ordered Cu$_2$NiSi$_{0.5}$Ge$_{0.5}$O$_5$ in Cm, monoclinic, ε = +2.25% along [001], all other strain components zero | PBEsol+DMFT | maximum dynamically screened moment of a d shell in the paramagnetic state: 1.888 μB | largest instantaneous d-shell magnetic moment: 1.918 μB
AgHS in Aem2 | rSCAN | directionally averaged hole effective mass (harmonic mean): 0.526 m0
Ba2Au5BiSb2 in P-4m2 | rSCAN | density of states N(E) averaged over approximately E$_F$ ± 0.2 eV: 0.378 states/eV per atom
ordered In$_{0.75}$Al$_{0.25}$P$_{0.5}$As$_{0.5}$ in Cmm2, orthorhombic | PET-OMat-S (machine-learned potential) | ΔE$_f$: -0.30 eV per atom
ordered Sr$_{2.5}$Ca$_{0.5}$Cd$_2$ in P4/mmm, tetragonal, -2% (001) biaxial strain | SevenNet-0 (machine-learned potential) | cell volume per atom: 36.5 Å³ per atom
Fe$_5$Pt$_4$Ni in P4/mmm, tetragonal, ε_[001] = -1.5%, uniaxial | HSE06 | density of states N(E) averaged over approximately E$_F$ ± 0.2 eV: 0.357 states/eV per atom | spin polarisation in the vicinity of the Fermi level: -45.22 % | largest atomic spin magnetic moment: 3.521 μB | σ (uniaxial, tension positive): -3.017 GPa
La2YIn3S6 in C2/m | PBEsol | cell volume per atom: 26.6 Å³ per atom
Ti$_6$CrSb$_2$ in Amm2, orthorhombic, ε_[001] = -2%, uniaxial | PBEsol | cell volume per atom: 17.1 Å³ per atom
VFePd$_4$ in Cmmm, orthorhombic | PBEsol (remark: doubtful) | density of states N(E) averaged over approximately E$_F$ ± 0.4 eV: 0.795 states/eV per atom | largest atomic spin magnetic moment: 2.755 μB
Ta$_8$Hg in I4/mmm, tetragonal | r2SCAN | density: 16.62 g/cm3 | avg. NN distance r$_{NN}$: 2.845 Å | lattice parameter along the a axis: 9.759 Å | unit-cell edge length c: 3.458 Å | mean distance d$_{avg}$ of the 14 nearest atoms from the Hg site: 3.092 Å
GeBr4 in C2/c | r2SCAN+D3(BJ) (remark: doubtful) | directionally averaged hole effective mass (harmonic mean): 3.665 m0
Pt$_2$Si (diplatinum silicide) in P6$_3$/mmc, hexagonal | LAK | calculated band gap: 0.00 eV
SrAsF in Cmcm, orthorhombic | PBEsol (remark: doubtful: the k-mesh, or the interpolation on it, may be too coarse) | density of states N(E) averaged over approximately E$_F$ ± 0.2 eV: 0.133 states/eV per atom
HfPdCu in I4mm, -0.5% biaxial strain in the (110) plane | HSE06 | density of states N(E) averaged over approximately E$_F$ ± 0.2 eV: 0.284 states/eV per atom | average Fermi velocity: 6.573 10⁵ m/s | elastic strain energy: 0.877 meV per atom | average in-plane normal stress (+ tensile, − compressive): -1.806 GPa
Cu$_2$ZrTe$_3$ in P2$_1$/m, monoclinic | r2SCAN+D3(BJ) | density: 6.483 g/cm3 | avg. NN distance r$_{NN}$: 2.644 Å | lattice parameter along the a axis: 7.555 Å | lattice constant b: 3.981 Å | unit-cell edge length c: 10.57 Å | lattice angle β of the conventional cell: 104.4 °
MnCu$_4$Hg$_5$ in P4/mmm, tetragonal, -2.4% (001) biaxial strain | r2SCAN (remark: doubtful) | elastic strain energy: 7.305 meV per atom